DFT results

formula & space group & system & functional & remark & result \\
\hline
scheelite-type HfGeO₄ & - & window: 120 400 & PBEsol & - & strongest Raman line between 120 and 400 cm⁻¹ 381 cm⁻¹; scattering efficiency of the strongest Raman line between 120 and 400 cm⁻¹ 98.8 10⁻⁹ per cm and steradian; scattering efficiency of all the Raman lines between 120 and 400 cm⁻¹, longitudinal ones aside 229.7 10⁻⁹ per cm and steradian; share of the strongest Raman line between 120 and 400 cm⁻¹ in the spectrum's area 16 %; highest vibration at Γ, without the longitudinal shift 770 cm⁻¹ \\
SmAlO₃ perovskite & - & - & r2SCAN & with a line 90% as strong at 197 cm⁻¹ & strongest Raman line between 120 and 400 cm⁻¹ 306 cm⁻¹ \\
K₂PaF₇ & C2/c, #15 & - & r2SCAN+rVV10 & with a line 88% as strong at 335 cm⁻¹ & strongest Raman line between 120 and 400 cm⁻¹ 278 cm⁻¹ \\